Calculated properties

Y2MgNi2 in P4/mbm
functional: r2SCAN
elastic modulus c11: 99.5 GPa
elastic modulus c12: 60.0 GPa
elastic modulus c13: 61.9 GPa
elastic modulus c33: 97.0 GPa
elastic modulus c44: 37.0 GPa
elastic modulus c66: 39.7 GPa

Mn₃Ga₄ intermetallic in C2/m
functional: r2SCAN
elastic modulus c11: 156 GPa
elastic modulus c12: 45.8 GPa
elastic modulus c13: 45.9 GPa
elastic modulus c22: 147 GPa
elastic modulus c23: 49.0 GPa
elastic modulus c33: 134 GPa

SrRh2Zn2 in I4/mmm
functional: r2SCAN
elastic modulus c11: 126 GPa
elastic modulus c12: 50.2 GPa
elastic modulus c13: 87.5 GPa
elastic modulus c33: 140 GPa
elastic modulus c44: 25.1 GPa
elastic modulus c66: 32.0 GPa

SrLa₄Pd₄ intermetallic in I4/m
functional: r2SCAN
elastic modulus c11: 63.7 GPa
elastic modulus c12: 27.3 GPa
elastic modulus c13: 28.4 GPa
elastic modulus c33: 92.8 GPa
elastic modulus c44: 11.9 GPa
elastic modulus c66: 14.3 GPa

NaRuH₂Cl₈ in C2/m
functional: r2SCAN+rVV10
elastic modulus c44: 7.5 GPa
elastic modulus c55: 7.4 GPa
elastic modulus c66: 9.4 GPa
elastic modulus c15: -0.6 GPa
elastic modulus c25: -0.9 GPa
elastic modulus c35: 1.9 GPa

Ge2P2S6 in Pc
functional: r2SCAN+rVV10
elastic modulus c11: 61.5 GPa
elastic modulus c12: 10.2 GPa
elastic modulus c13: 7.0 GPa
elastic modulus c22: 29.1 GPa
elastic modulus c23: 13.7 GPa
elastic modulus c33: 26.8 GPa

FeCo₂Pd₆ intermetallic in C2/m
functional: r2SCAN
elastic modulus c46: 6.9 GPa

potassium aluminum phosphide (K₃AlP₂) in P1̄
functional: r2SCAN+rVV10
elastic modulus c11: 35.5 GPa
elastic modulus c12: 12.8 GPa
elastic modulus c13: 14.4 GPa
elastic modulus c22: 35.8 GPa
elastic modulus c23: 17.5 GPa
elastic modulus c33: 41.0 GPa